Simulation summary

| crystal | symmetry | measured | functional | remark | result |
|---|---|---|---|---|---|
| CuMoTeO6 | P21212 | - | HSE06 hybrid DFT | - | calculated least direct gap 3.62 eV; calculated band gap with spin-orbit coupling 3.51 eV |
| LiBiGe3Te5 | R3m | - | HSE06 hybrid DFT | - | calculated least direct gap 1.23 eV; calculated band gap with spin-orbit coupling 0.28 eV; calculated least direct gap with spin-orbit coupling 0.40 eV |
| PaUTi2O8 | P1 | - | HSE06 hybrid DFT | - | calculated least direct gap 1.62 eV |
| InCl2F | Immm | - | HSE06 hybrid DFT | - | calculated least direct gap 5.04 eV; calculated band gap with spin-orbit coupling 4.76 eV |
| AgPd(IO3)3 | P-1 | - | r2SCAN meta-GGA | - | calculated least direct gap 1.93 eV; calculated band gap with spin-orbit coupling 1.81 eV |
| K3LaPr2Te6 | C2/m | - | r2SCAN+rVV10 | 4f levels left out | calculated least direct gap 2.08 eV; calculated band gap with spin-orbit coupling 1.37 eV; calculated least direct gap with spin-orbit coupling 1.96 eV |
| C-type Lu2O3 | - | band gap 5.5 eV | GW (G0W0@r2SCAN) | - | calculated least direct gap 5.90 eV; quasiparticle weight at valence top 0.78; quasiparticle weight at conduction bottom 0.85; calculated band gap with spin-orbit coupling 5.70 eV; calculated least direct gap with spin-orbit coupling 5.70 eV |
| Sr2FeInO5 | Cmc21 | - | r2SCAN+U | - | calculated least direct gap 3.30 eV |